Compound	Symmetry	Case	Functional	Calculated band gap [eV]	measured
AlPS2TeSe	P1	1:1 superlattice	PBEsol	0.92	-
NiAg3	C2/m	-	HSE06	0.00	-
intermetallic LaIrZn	P-6m2	+2.4% uniaxial strain parallel to [1-100]	PBEsol	0.00	-
MgGaAlSeS2Te	P1	biaxial ε∥ = +1.6%, (001) plane	HSE06	2.94	-
InGa4P3As2	R3m	+1.5% uniaxial strain parallel to [11-20]	LDA	0.65	-
intermetallic MoNi	P4/nmm	at the lattice parameters of TaNi	r2SCAN	0.00	-
MgHgTe2	P3m1	at 4 GPa	HSE06	1.26	-
In2BiSe (indium bismuth selenide)	R-3m	-	LDA	0.00	-
SrCaNCl	P-6m2	-	PBEsol	2.13	-
SrCd2O3	Immm	-	DD-RSH-CAM	2.21	-
AsNO	Cc	at the lattice parameters of PNO	EV93	3.07	-
BaTiO3	Amm2	-	r2SCAN	2.66	BaTiO3 (P4mm): band gap = 3.4 eV (bulk)
Sr4In6O12Te	I-43m	-	DSH	3.35	-
InAl3AsSb3	Cm	-	GW (G₀W₀@HSE06)	1.29	-
BeCdGe2As4	I-4	-1% uniaxial strain parallel to [001]	HSE06	1.04	-
Li2SrGeSe2S2	Fmm2	-	GW (G₀W₀@PBEsol)	3.12	-